Computed values

Calculations on Ni₂AuIn [P4/mmm, #123] with optPBE-vdW yield a mean atomic volume of 15 Å³/atom. Calculations on Ga₂AlAsTe₃ [Cm, #8] with DFT-PBEsol yield a mean atomic volume of 28 Å³/atom. Calculations on Na3La3S3Te2Se [Cm] with HISS yield a mean atomic volume of 29 Å³/atom. With hybrid DFT (HSE06), we obtain for Zr₃MoIn₂C₂ [P3m1, #156] a mean atomic volume of 17 Å³/atom. Calculations on Nb₄Co₄Ga₂BiSb [I-4, #82] with mBEEF yield a mean atomic volume of 16 Å³/atom. Calculations on Li₂TaNbO₆ [Amm2, #38] (-0.5% equibiaxial strain in (001)) with AM05 yield a mean atomic volume of 14 Å³/atom. Calculations on MnFeAl₂ [Fm-3m, #225] with WC yield a mean atomic volume of 12 Å³/atom. Calculations on RuAuZn₂ [Fm-3m, #225] with r²SCAN+SOC yield a mean atomic volume of 14 Å³/atom. With DFT (r2SCAN), we obtain for InAl3Ga2N6 [Cm] (+1.5% biaxial strain in the (001) plane) a mean atomic volume of 12 Å³/atom. Calculations on D019 Ti₃Sn [P6₃/mmc, #194] with HSE12s yield a mean atomic volume of 18 Å³/atom. Calculations on In₃Al₂P₄Sb [Imm2, #44] with hybrid DFT (HSE06) yield a mean atomic volume of 25 Å³/atom. Calculations on Y10ZnIn [I4/mmm] with DFT (LDA) yield a mean atomic volume of 28 Å³/atom. Calculations on GaPOSe2S [P1] with MACE-MPA-0 (machine-learned potential) yield a mean atomic volume of 24 Å³/atom. With BLYP, we obtain for NbSiSb [P4/nmm, #129] a mean atomic volume of 20 Å³/atom. Calculations on Cs₂Na₂Cd₂Te₃Se [C2, #5] with DFT (r2SCAN) yield a mean atomic volume of 36 Å³/atom. Calculations on Pd₂Ga₃ [P-3m1, #164] with HSE12s yield a mean atomic volume of 16 Å³/atom.